DFT (r2SCAN) run on C14 NbCo2 (P63/mmc) finished: lattice constant a = 4.787 angstrom, unit-cell parameter c = 7.892 angstrom, mass per unit volume = 8.940 g/cm3, average nearest-neighbor distance ⟨dNN⟩ = 2.515 angstrom
DFT (r2SCAN) run on B5PAs3Sb (R3m), biaxial ε∥ = +0.5%, (0001) plane finished: lattice constant a = 3.438 angstrom, unit-cell parameter c = 41.90 angstrom, mass per unit volume = 5.013 g/cm3, average nearest-neighbor distance ⟨dNN⟩ = 2.057 angstrom, shortest center-to-vertex distance in the P coordination polyhedron = 1.953 angstrom, longest P–neighbour distance in the first coordination sphere = 2.078 angstrom
DFT (r2SCAN) run on CaPt6B2 (P6/mmm), at 4.5 GPa finished: lattice constant a = 5.513 angstrom, unit-cell parameter c = 5.453 angstrom, mass per unit volume = 14.26 g/cm3, average nearest-neighbor distance ⟨dNN⟩ = 2.223 angstrom, shortest center-to-vertex distance in the Pt coordination polyhedron = 2.119 angstrom, longest Pt–neighbour distance in the first coordination sphere = 2.119 angstrom
DFT-PBEsol run on TiIr2B4 (Immm) finished: lattice constant a = 3.157 angstrom, lattice parameter b = 3.282 angstrom, unit-cell parameter c = 12.66 angstrom, mass per unit volume = 12.04 g/cm3, average nearest-neighbor distance ⟨dNN⟩ = 2.001 angstrom